Computed values

Compound & System & Theory & Remark & Reaction barrier measured from the adsorbed reactant [eV] & Transition-state energy relative to the gas-phase reactant [eV] \\
\hline
the reaction chd* → cyclo[CH2CHCHCHCHCH]* + H* on Ni(111) & chd: 1,3-cyclohexadiene & optB88-vdW//rev-vdW-DF2 & the same calculation in rev-vdW-DF2 missed its lab check & 0.26 & -1.46 \\